{"formula": "La2Mg2In3", "sg": "Cmcm", "xc": "r2SCAN", "bulk modulus [GPa]": 52}
{"formula": "Ba2SnSe2S2", "sg": "P21/m", "xc": "r2SCAN+rVV10", "bulk modulus [GPa]": 33}
{"formula": "CaSc2GaO", "sg": "P4/mmm", "xc": "r2SCAN", "bulk modulus [GPa]": 91}
{"formula": "C5H12MnN2O9", "sg": "P-1", "xc": "r2SCAN+U+rVV10", "bulk modulus [GPa]": 25}
{"formula": "TaFeNiAl", "sg": "F-43m", "xc": "r2SCAN", "bulk modulus [GPa]": 203}
{"formula": "Y2In3Si2", "sg": "C2/m", "xc": "r2SCAN", "bulk modulus [GPa]": 72}
{"formula": "SrPd2SiP", "sg": "I4mm", "xc": "r2SCAN", "bulk modulus [GPa]": 110}
{"formula": "HfSn(PO4)2", "sg": "C2/m", "xc": "r2SCAN", "bulk modulus [GPa]": 67}
{"formula": "Y4RuAg", "sg": "F-43m", "xc": "r2SCAN", "bulk modulus [GPa]": 60}
{"formula": "Hf4AlGe", "sg": "I422", "xc": "r2SCAN", "bulk modulus [GPa]": 130}
{"formula": "Ta3Mo2Pt", "sg": "P4/mmm", "xc": "r2SCAN", "bulk modulus [GPa]": 245}
{"formula": "Mg6Zn2Ga", "sg": "Immm", "xc": "r2SCAN", "bulk modulus [GPa]": 49}
{"formula": "Ca2Pd2In3", "sg": "C2/m", "xc": "r2SCAN", "bulk modulus [GPa]": 65}
{"formula": "ZrVI6", "sg": "P-31m", "xc": "r2SCAN+U+rVV10", "bulk modulus [GPa]": 13}
{"formula": "AgNbS3", "sg": "Cmcm", "xc": "r2SCAN", "bulk modulus [GPa]": 88}
{"formula": "Sr2Ir2InSn3", "sg": "Cm", "xc": "r2SCAN", "bulk modulus [GPa]": 68}
{"formula": "Pd4PtIn", "sg": "Cmmm", "xc": "r2SCAN", "bulk modulus [GPa]": 181}
{"formula": "Y8Cu", "sg": "P-62m", "xc": "r2SCAN", "bulk modulus [GPa]": 44}
{"formula": "Zr6PdAs2", "sg": "P-62m", "xc": "r2SCAN", "bulk modulus [GPa]": 130}
{"formula": "orthorhombic VO(SO4)", "xc": "r2SCAN+U", "bulk modulus [GPa]": 63}
{"formula": "V2RhPt3", "sg": "Pmm2", "xc": "r2SCAN", "bulk modulus [GPa]": 251}
{"formula": "La6Ge2PSe3", "sg": "C2/m", "xc": "r2SCAN+rVV10", "bulk modulus [GPa]": 68}
{"formula": "Ba2Ir2Ga5", "sg": "P4/mmm", "xc": "r2SCAN", "bulk modulus [GPa]": 58}
{"formula": "Ba2MgSn3", "sg": "Cm", "xc": "r2SCAN", "bulk modulus [GPa]": 32}